Calculated properties

Within DFT (r2SCAN), cubic Mo3Zn in Pm-3n is found to have a formation energy of 0.0 eV atom⁻¹. Within r2SCAN+rVV10 with independent particles and G0W0's gap, rhombohedral germanium selenide in R3m is found to have a high-frequency dielectric constant ε_∞ in the independent-particle approximation of 23.53. Within r2SCAN+rVV10, In3AlSe5S in Pm is found to have a calculated direct band gap of 0.98 eV. Within DFT (r2SCAN), Nb2AlC MAX phase in P6_3/mmc is found to have a line resistivity at 8 nm linewidth and 300 K (square cross-section, r2SCAN) of 20.6 μΩ-cm. Within r2SCAN+rVV10, trigonal ZrSeS in P3m1 is found to have a theoretical density of 4.62 g/cc, a formation energy with respect to competing phases of 0 meV atom⁻¹ and a cohesive energy per atom of 5.60 eV atom⁻¹. orthorhombic potassium tetrachlorogallate in Pnna was studied in DFT (r2SCAN), where its formation energy equals -1.7 eV atom⁻¹. rhombohedral Nb2Ga7C in R-3m was studied in DFT (r2SCAN), where its theoretical density equals 6.94 g/cc, its formation energy with respect to competing phases equals 132 meV atom⁻¹, its cohesive energy per atom equals 4.18 eV atom⁻¹ and its D(E_F) equals 0.33 per eV per atom. tetragonal Zr2NbIn in P4/mmm was studied in DFT-PBEsol, where its logarithmically averaged phonon energy ħω_log equals 12.2 meV, its clean-limit London penetration depth equals 60 nm, its ξ_0 (clean limit) equals 71 nm, its superconducting gap anisotropy on the Fermi surface equals 41 % and its λ⟨ω²⟩ equals 160 meV².